Ti2MnFeIr2Al2 [P-4m2] by r2SCAN+rVV10 (remark: doubtful) => E_f -0.74 eV/atom